First-principles data

Within r2SCAN, the (10-10) surface of D019 TiCo3 (8.7 Å thin film) (remark: doubtful) is found to have a magnetization M of 0.89 μB per atom.

Co2CuAl2 [I4/mmm] was studied in r2SCAN, where its magnetization M equals 0.54 μB per atom.

Within PBEsol, HfVS2Se2 [C2/m, #12] is found to have a magnetization M of 0.18 μB per atom.

Within HSE12, Rb2OsF6 [Fm-3m, #225] is found to have a magnetization M of 0.22 μB per atom.

The (001) surface of MgTbNi [Cmcm, #63] (9.8 Å thin film) was studied in PBEsol, where its magnetization M equals 2.01 μB per atom.

sodium copper trifluoride [Pnma, #62] was studied in PBEsol+U (remark: doubtful: the run may have ended in a false, metastable or unconverged electronic or spin state), where its magnetization M equals 0.00 μB per atom.

A (110) slab of Fe2Ge (~11 Å thick, outermost Fe replaced by Mn) was studied in HISS, where its magnetization M equals 2.18 μB per atom.

Within r2SCAN+rVV10, the (100) surface of CrSnO4 [I-4m2, #119] (5.7 Å thin film) is found to have a magnetization M of 0.33 μB per atom.